Simulation summary

Ta(CH3)/Al-terminated Al3Ta(110) with an Ta precoverage of 17.9 nm⁻², lateral cell area: 1.4 nm² / rev-vdW-DF2 (remark: the surface itself rearranges; the layer rearranges into a lower form than its reference) / shortest bond from adsorbate Ta to surface Ta: 2.68 angstrom / shortest adsorbate-to-substrate C–Ta bond distance: 2.29 angstrom / adsorbate Ta–C bond length: 2.43 angstrom / longest C–H bond in the adsorbed species: 1.12 angstrom